Computed values

## Hg2GeS4 in I-4
r²SCAN+rVV10 results
ρ_calc: 6.13 g/cc
energy above the lowest-energy combination of other phases: 5 meV per atom
cohesive energy: 2.85 eV atom⁻¹

## Σ5(210) tungsten grain boundary containing two B impurity atoms
VASP (PBEsol) results
grain boundary energy: -3.35 J m-2
interfacial work of separation: 6.24 J m-2
GB excess volume: 0.721 Å

## monoclinic CrVO5 in No. 8
r²SCAN+U results
remark: the magnetic order is undecided
net magnetization: 0.14 μB/atom

## tetragonal Mg3Ir8Tl4Sn3 in No. 123
r2SCAN meta-GGA results
net magnetization: 0.00 μB/atom

## cubic Rb2Ba2Te3 in No. 199, Sb replacing Te
the study of a defect (r²SCAN, against HSE06's band edges) results
ΔH_f of the defect at E_F = E_VBM + E_g/2 in its most favorable growth limit: 0.57 eV
luminescence peak position: 1.12 eV
classical carrier capture barrier ΔE_b: 0.79 eV

## cubic Ba3WO6 in No. 225, (210) surface plane
r2SCAN meta-GGA results
ionization potential (IP): 4.34 eV

## diamond NV⁻ (3 side Si atoms, strain ε = (−1, −1, 0)%, ¹³C abundance 0.5%, ²⁹Si abundance 3.5%)
VASP (PBE) and PyCCE results
¹³C isotropic hyperfine constant a at the C1 site: 124 MHz
nuclear memory count per defect centre: 0.228
Ramsey coherence time T_2*: 4.22 µs
Hahn-echo decay time: 1.88 ms

## rhombohedral BiAlO3 in No. 161
r²SCAN+D4 results
electron DOS mass: 0.82 m_e
smallest splitting between the lowest and next conduction bands near the conduction band minimum: 1.89 eV
lightest principal electron mass: 0.38 m_e
largest principal value of the conduction-band effective mass tensor: 0.40 m_e
energy separation to the next conduction band at the CBM: 2.00 eV
valence-band DOS effective mass: 7.74 m_e

## trigonal CdBr in No. 164
r2SCAN meta-GGA results
r2SCAN electronic dielectric constant: 4.68

## tetragonal Li2BaSiTe4 in No. 121
r2SCAN meta-GGA results
calculated band gap: 1.07 eV

## rhombohedral LiHf(CN2)N in No. 166
r2SCAN meta-GGA results
formation energy per atom: -1.07 eV atom⁻¹

## NC–Si–O–Si–F dimers
r²SCAN ΔSCF with a full core hole results
N 1s BE shift: -1.12 eV
Si 2p core-level shift of the right atom: 1.65 eV

## tetragonal BaRuGe3 in No. 107, (001) surface plane
r2SCAN meta-GGA results
γ_surf: 0.93 J m-2

## Ba2La2Ac2Rh11 in P-3m1, (0001) surface
DFT (PBE) results
γ_surf: 0.24 J m-2

## Nb3Cl7 in I4/m
r²SCAN+rVV10 results
ρ_calc: 3.94 g/cc
cohesive energy: 4.49 eV atom⁻¹
experimental value: Nb3Cl7 (Cmce): density = 3.78 g/cm³

## Ni2Pt6Al in P-31m
DFT (PBE) results
net magnetization: 0.00 μB/atom

## Ba3ErRhO6 in R-3c
r2SCAN meta-GGA results
mean surface energy of the equilibrium morphology: 1.01 J m-2
Wulff area fraction of the main facet family: 55 %
flatness of the equilibrium crystal habit: 1
equilibrium crystal shape (ECS) elongation: 1.66
degree of sphericity of the equilibrium crystal habit: 0.91
formation energy of a 5 nm nanoparticle: -2.656 eV atom⁻¹

## hexagonal Li3P3O3N4 in No. 174
r2SCAN meta-GGA results
net magnetization: 0.00 μB/atom

## B2 MgAu in Pm-3m, (110) surface
RPBE results
adsorption energy of atomic nitrogen at the GGA-RPBE level: 1.12 eV

## La3AlC in Pm-3m
r²SCAN+rVV10 results
net magnetization: 0.00 μB/atom

## orthorhombic LaCrSe3 in No. 62
r²SCAN+rVV10 results
ρ_calc: 6.34 g/cc
energy above the lowest-energy combination of other phases: -27 meV per atom
cohesive energy: 4.84 eV atom⁻¹

## monoclinic AgCuO2 in No. 12
r²SCAN+rVV10 results
ρ_calc: 7.28 g/cc
energy above the lowest-energy combination of other phases: 32 meV per atom
cohesive energy: 3.77 eV atom⁻¹
D(E_F): 0.15 per eV per atom

## NbN on thirteen monolayers of aluminum nitride on GaN strained by +0%, with indium in atomic plane 4 of the channel
Our DFT code (PBE) results
remark: planes in order from the GaN
2DEG sheet density: 33.7 10¹²/cm²
average Φ_B: 1.56 eV
smallest out-of-plane buckling of a nitride atomic layer: 0.57 Å
depth of the 2DEG: 7.72 Å
subband level spacing ΔE_sub: 0.999 eV

## −2%-strained Pt/Ru(0001) surface at 1 Pa and 25 °C
Our DFT code (PBE) results
lowest exchange energy E_ex with the second layer: 0.44 eV
E_a(O + H): 0.64 eV
OH + H reaction barrier: 0.25 eV